Simulation summary

amorphous 4:1:1 indium-gallium-zinc oxide, O atom (bonded to 2 In, 1 Ga and 1 Zn; to 2 In and 1 Zn without the defect; 2.53 Å from the defect) at interstitial H (charge -1; as H on metal; nearest metals Zn at 1.6 Å, In at 1.9 Å, Ga at 2.8 Å, In at 2.9 Å and Ga at 3.0 Å)
functional: HSE06 on r²SCAN geometries
remark: such values missed their lab check; a learned potential made the glass; usually not the lowest form at this charge; includes a lasting rearrangement of the glass
quadrupole coupling C_Q of ¹⁷O: -1.97 MHz

amorphous 3:1:1 indium-gallium-zinc oxide, O atom (bonded to 1 In and 2 Ga; 2.68 Å from the defect) at interstitial H (charge -1; as H on metal; nearest metals In at 1.8 Å, In at 2.0 Å, Ga at 3.2 Å, Zn at 3.3 Å and Ga at 3.5 Å)
functional: HSE06 on r²SCAN geometries
remark: such values missed their lab check; a learned potential made the glass; usually not the lowest form at this charge
quadrupole coupling C_Q of ¹⁷O: 5.84 MHz

a-In-Zn-O (cation ratio In:Zn = 1:3), O atom (bonded to 1 In and 3 Zn; 3.04 Å from the defect) at interstitial H (charge -1; as H on metal; nearest metals Zn at 1.5 Å, Zn at 1.8 Å, Zn at 2.1 Å, Zn at 2.7 Å and Zn at 3.1 Å)
functional: LAK on r²SCAN geometries
remark: such values missed their lab check; a learned potential made the glass; usually not the lowest form at this charge
quadrupole coupling C_Q of ¹⁷O: 2.78 MHz

amorphous In-Ga-Zn oxide (In:Ga:Zn = 2:1:3), O atom (bonded to 3 In and 1 Zn at 2.04 to 2.26 Å), defect-free, quenched sample 7
functional: LAK on r²SCAN geometries
remark: such values missed their lab check; a learned potential made the glass
quadrupole coupling C_Q of ¹⁷O: 3.23 MHz